DFT results

clean tungsten (110) surface, reaction [C4H9S]* + WF6 → F* + [C4H9S]WF5* at a full inhibitor layer of butanethiol (bound by BuSH → C4H9S* + ½ H2; 6.1 per nm²), less one molecule per cell,, 1.48 nm² slab cell, gas phase at 10 Pa; transition-state theory on optB88-vdW//r2SCAN+rVV10 (remark: not checked against measurements; from a constrained structure, not a true saddle; the product can fall back, so it assumes a further step that takes 1 s; the reference layer relaxed to a lower form; with estimated vibrations); lg(r_net / s⁻¹) per site, competing pathways excluded, T = 250 °C: -2.8; lg(r_net / s⁻¹) per site, competing pathways excluded, T = 400 °C: -3.0; lg(r_net / s⁻¹) per site, competing pathways excluded, T = 550 °C: -4.7
α-cristobalite SiO2(101) slab with 4.9 Si-H terminations per nm² of surface, reaction Si-H* + RuO4 → Si-(RuO4·H)*, 1.63 nm² slab cell, gas phase at 10 Pa; transition-state theory on r2SCAN+rVV10 (remark: this method missed its lab check on sticking probabilities; a lower, reacted state exists); lg(r_net / s⁻¹) per site, competing pathways excluded, T = 150 °C: -0.8; lg(r_net / s⁻¹) per site, competing pathways excluded, T = 250 °C: -0.5; lg(r_net / s⁻¹) per site, competing pathways excluded, T = 350 °C: -0.2; lg(r_net / s⁻¹) per site, competing pathways excluded, T = 450 °C: 0.0